Calculated properties

Ni monovacancy in a-Ni50Zr50, averaged over sites by PBEsol on r²SCAN geometries (remark: not checked against measurements; a learned potential made the glass; only 2 sites gave a value; sites were chosen for an easy hop of the host's atom) → Ni–vacancy exchange barrier for a neighbouring Ni atom 0.41 eV
Ni monovacancy in a-Ni50Ta50, averaged over sites by r2SCAN meta-GGA (remark: not checked against measurements; a learned potential made the glass; only 2 sites gave a value; sites were chosen for an easy hop of the host's atom) → Ni–vacancy exchange barrier for a neighbouring Ni atom 1.53 eV